Simulation summary

At the DFT-PBE level, a (100) slab of O4RuW in Cmmm, No. 65 (13.5 Å thick film) shows a work function of 5.59 eV. At the hybrid DFT (HSE06) level, C2SiZr in R3m, No. 160 shows a theoretical band gap of 1.71 eV. At the PET-OMAD-S (machine-learned potential) level, a (110) slab of zinc-blende AsGa (12.2 Å thick film) shows a surface energy of 0.64 J/m². Measurements on it find a surface energy of 0.87 J/m² ((110) face, fracture energy, fracture experiments). At the DFT (LDA) level, a neutral H interstitial (H_i) in CuMgO2 in I4_1/amd, No. 141 (supercell size: 32 atoms) shows a largest shift of a host atom of 0.321 Å. At the DFT (LDA) level, a (0001) slab of β-Ge3N4 (7.7 Å thick film) shows an ionization energy of 6.23 eV. At the DFT (LDA) level, a neutral Se-on-S antisite (next to 2 Bi and 4 Sc) in a sheet of ScBiSSeTe (20-atom cell) shows a height between the outermost atoms of 6.736 Å, a mean outward shift of the defect site's first shell of neighbours of 0.051 Å and a largest shift of a host atom of 0.086 Å. At the DFT-PBE level, a (010) slab of PdSSe in P2_12_12_1, No. 19 (8.6 Å thick film) shows an ionization energy of 4.80 eV. According to DFT-PBEsol, a (001) slab of rock-salt ClNa in Fm-3m, No. 225 (8.4 Å thick film) has a mean distance to the nearest neighbour of 2.773 Å, a distance between the film's outermost nuclei of 5.678 Å and a shortest distance between two atoms of 2.748 Å. At the DFT (r2SCAN) level, HfPd6Th in P6_3/mmc, No. 194 shows a formation energy of -0.89 eV per atom. According to DFT-PBE, a neutral H interstitial (H_i) in Al3Pt2 in P-3m1, No. 164 (30-site supercell, μ_Al at the Al-rich limit) has a formation energy of 0.72 eV. According to DFT-PBEsol, a (010) slab of ordered Ge0.25Si0.75 in Pmc2_1, No. 26 (13.4 Å layer with hydrogen surface passivation) has an ionization energy of 4.36 eV. At the PBE0@PBE level, neutral P on the Sb site (P_Sb) in AsGa3PSb in Imm2, No. 44 (supercell size: 30 atoms) shows a theoretical widest gap near the Fermi level of 1.720 eV and a theoretical gap between filled and empty levels of 1.720 eV. According to r2SCAN+D4, a 2D sheet of Cu2O4S in Fddd, No. 70 (2 monolayers) has a theoretical smallest direct gap of 2.079 eV. According to DFT (LDA), a 2D sheet of Mo3S4Se2 has an electron affinity of 4.01 eV. According to PBE+D3(BJ), a (110) slab of Na2S in Fm-3m, No. 225 (6.8 Å thick film) has an electron affinity of 2.43 eV. According to DFT-PBEsol, neutral Al on the Ga site (Al_Ga) (site 3 of 5) in AlGa5N6 in Cm, No. 8 (supercell size: 24 atoms) has a theoretical widest gap near the Fermi level of 2.336 eV and a theoretical gap between filled and empty levels of 2.336 eV. At the MACE-MPA-0 (machine-learned potential) level, a neutral Al interstitial in wurtzite AlN in P63mc (under +1% of biaxial strain in the (0001) plane, 36-atom cell, Al-rich) shows a formation energy of 7.05 eV. According to DFT (r2SCAN), CSi11 in C2 has a volume of 18.1 Å³ per atom. At the MACE-MPA-0 (machine-learned potential) level, a neutral Ga vacancy in hexagonal InGaO3 in P63/mmc (30-atom cell, from the pure elements) shows a formation energy of 8.68 eV. According to PET-OMAD-S (machine-learned potential), Pb4SnSeTe4 in R3m has a bulk modulus of 42 GPa. At the HSE03 level, O6PbSnTiZr in Pmm2, No. 25 (remark: doubtful: it includes the strain energy of another functional's geometry) shows an energy of mixing from Pb2ZrTiO6 and Sn2ZrTiO6 in the P4mm structure of -0.998 meV/atom. At the DFT-PBEsol level, rock-salt BaS shows a hole mass (harmonic mean over directions) of 0.548 m_e. At the DFT (LDA) level, ordered In0.375Ga0.5Al0.125As in Pm, No. 6 shows a theoretical gap between filled and empty levels of 0.000 eV. According to DFT (LDA), a 2D sheet of Br6GeZn in R3, No. 146 (3 monolayers) (remark: doubtful) has an ionization energy of 7.10 eV.